Calculations on DyPt2In [P63/mmc, no. 194] with r2SCAN+rVV10 yield a shear modulus of 44 GPa and a Young's modulus of 119 GPa.
Calculations on Sr7CuW16O48 [P1, no. 1] with r2SCAN+U yield a shear modulus of 35 GPa and a Young's modulus of 93 GPa.
With r2SCAN+rVV10, we obtain for HoSbTe3 [R3m] a shear modulus of 21 GPa and a Young's modulus of 51 GPa.
With r2SCAN+rVV10, we obtain for Cs2Gd6N2Te7 [C2/m, no. 12] a shear modulus of 17 GPa and a Young's modulus of 43 GPa.
Calculations on Nb4VO12 [P1] with r2SCAN+U yield a shear modulus of 57 GPa and a Young's modulus of 142 GPa.
With r2SCAN meta-GGA, we obtain for Ti5NbC3 [C2/m, no. 12] a shear modulus of 50 GPa and a Young's modulus of 136 GPa.
Calculations on TiFe14Ge [Cmmm] with r2SCAN meta-GGA yield a shear modulus of 73 GPa and a Young's modulus of 190 GPa.
With r2SCAN meta-GGA, we obtain for Ti5In2C3 [R-3m, no. 166] a shear modulus of 116 GPa and a Young's modulus of 277 GPa.
With r2SCAN meta-GGA, we obtain for ZrFe3 [P3m1] a shear modulus of 82 GPa and a Young's modulus of 207 GPa.
Calculations on Ca4MnO6 [R-3c, no. 167] with r2SCAN meta-GGA yield a shear modulus of 73 GPa and a Young's modulus of 182 GPa.
Calculations on La3BiO6 [Ibca, no. 73] with r2SCAN meta-GGA yield a shear modulus of 35 GPa and a Young's modulus of 95 GPa.
With r2SCAN meta-GGA, we obtain for Ni7AlS16 [R-3] a shear modulus of 65 GPa and a Young's modulus of 158 GPa.
With r2SCAN+rVV10, we obtain for Sc5Sb3 [Pnma, no. 62] a shear modulus of 46 GPa and a Young's modulus of 116 GPa.
Calculations on LiTb16P15 [Im-3m, no. 229] with DFT (PBEsol) yield a shear modulus of 57 GPa and a Young's modulus of 141 GPa.
With r2SCAN+rVV10, we obtain for MgZr2 [R-3m] a shear modulus of 45 GPa and a Young's modulus of 112 GPa.
Calculations on Ti5In2Sb [I4/mmm, no. 139] with r2SCAN meta-GGA yield a shear modulus of 67 GPa and a Young's modulus of 168 GPa.
With r2SCAN meta-GGA, we obtain for PrMg5 [P6/mmm, no. 191] a shear modulus of 17 GPa and a Young's modulus of 45 GPa.
Calculations on Ca2SeCl2 [P-3m1, no. 164] with r2SCAN+rVV10 yield a shear modulus of 16 GPa and a Young's modulus of 41 GPa.
Calculations on KAg4Te3 [P4/mmm, no. 123] with r2SCAN meta-GGA yield a shear modulus of 9 GPa and a Young's modulus of 25 GPa.
Calculations on Ruddlesden-Popper Sr4Fe3O10 with r2SCAN+U yield a shear modulus of 85 GPa and a Young's modulus of 214 GPa.
With DFT (PBEsol), we obtain for VMo3 [Fm-3m, no. 225] a shear modulus of 112 GPa and a Young's modulus of 295 GPa.
With r2SCAN meta-GGA, we obtain for Mo2AlGe3 [P1, no. 1] a shear modulus of 130 GPa and a Young's modulus of 313 GPa.
Calculations on Ca3AsP [P21/c, no. 14] with r2SCAN+rVV10 yield a shear modulus of 27 GPa and a Young's modulus of 67 GPa.
With r2SCAN meta-GGA, we obtain for Ti5Mn4Ag [P4/mmm] a shear modulus of 44 GPa and a Young's modulus of 113 GPa.
Calculations on ordered Hf0.375Zr0.625N [R-3m, no. 166] with r2SCAN meta-GGA yield a shear modulus of 161 GPa and a Young's modulus of 403 GPa.
Calculations on Heusler MgNi2In [Fm-3m] with r2SCAN meta-GGA yield a shear modulus of 45 GPa and a Young's modulus of 119 GPa.
With DFT-LDA, we obtain for Ca2Al7 [R-3m, no. 166] a shear modulus of 32 GPa and a Young's modulus of 84 GPa.
With r2SCAN meta-GGA, we obtain for YCr2Al20 [Fd-3m, no. 227] a shear modulus of 57 GPa and a Young's modulus of 143 GPa.
With r2SCAN meta-GGA, we obtain for Sn3WO6 [C2/c] a shear modulus of 15 GPa and a Young's modulus of 35 GPa.
With r2SCAN meta-GGA, we obtain for KCo2Si2 [I4/mmm, no. 139] a shear modulus of 36 GPa and a Young's modulus of 83 GPa.
With r2SCAN meta-GGA, we obtain for ordered Mg1.5Cd1.5Rh [P-62m, no. 189] a shear modulus of 34 GPa and a Young's modulus of 90 GPa.
With r2SCAN+rVV10, we obtain for GdBiBr6 [C2] a shear modulus of 6 GPa and a Young's modulus of 15 GPa.